Crystal & Case & Functional & Remark & Y self-force constant along the softest principal axis [eV/Å²] & Middle eigenvalue of the on-site force-constant matrix of Y [eV/Å²] & Y self-force constant along the stiffest principal axis [eV/Å²] \\
\hline
4H-silicon carbide & yttrium substitutional on silicon (Y$_{\mathrm{Si}}$), 4H polytype, quasi-cubic Si site, q = 0, spin moment 1 μ$_B$ & HSE06 & rough, as its electronic state depends on the k-points & 16.4 & 19.1 & 23.1 \\